DFT results

compound & system & theory & out-of-plane translational kinetic energy of the SiF group at time 8.97 fs [eV] & out-of-plane translational kinetic energy of the SiF group at time 18.76 fs [eV] & out-of-plane translational kinetic energy of the SiF group at time 30.52 fs [eV] & out-of-plane translational kinetic energy of the SiF group at time 45.05 fs [eV] & out-of-plane translational kinetic energy of the SiF group at time 60.56 fs [eV] & out-of-plane translational kinetic energy of the SiF group at time 79.95 fs [eV] \\
\hline
chlorine-terminated silicon (100)-(2×1) with singly capped dimer atoms and 6.8 × 10¹⁴ cm⁻² of fluorine in place of chlorine & recoil ejection of SiF from the surface, single 8.553 eV recoil event, entire SiF fragment knocked perpendicularly away from the surface, initially held by 3 Si–Si bonds with its Si atom 1.51 Å lower than the highest atom, lateral cell area 1.18 nm², 0 K & r2SCAN molecular dynamics & 7.56 & 5.42 & 3.48 & 2.64 & 2.15 & 1.59 \\